Computed values

When GeCSi6 [Cm, monoclinic] is calculated with PBEsol (remark: doubtful: the cell and its end members may not have kept one structure), the mixing enthalpy with respect to C2/m GeSi3 and C2/m CSi3 is -133.5 meV atom⁻¹.